[r2SCAN meta-GGA] fcc Cu Σ11 (113)[1-10] symmetric tilt grain boundary containing Y solute, one solute atom per 0.85 nm² (remark: not checked against measurements): surface segregation energy from a substitutional site in bulk Cu, solute at its most stable site on either fracture surface (negative if bound) = -1.95 eV
[r2SCAN meta-GGA] bromine at the coincidence-lattice interface of copper (111) with the nitrogen-terminated (111) face of TiN, one solute atom per 0.66 nm², matched at 4:3 surface cells, rotated by 30°, TiN strained by -2.4% and -2.4% (remark: not checked against measurements; an idealized interface, with no sites tried inside the TiN): ΔE_seg (free surface) for a solute moving from a bulk Cu substitutional site onto the Cu fracture surface, negative if bound = -4.23 eV